Computed values

Calculations on triclinic C2N2S3Zr (No. 2) with r2SCAN yield a mass density of 2.16 g/cc, a signed distance to the hull of all other phases (positive above) of 319 meV atom⁻¹ and an E_coh of 5.31 eV atom⁻¹.
With r2SCAN, we obtain for tetragonal Al3Fe4Os2Ta3 (No. 139) a mass density of 12.67 g/cc, a signed distance to the hull of all other phases (positive above) of 18 meV atom⁻¹ and an E_coh of 6.19 eV atom⁻¹.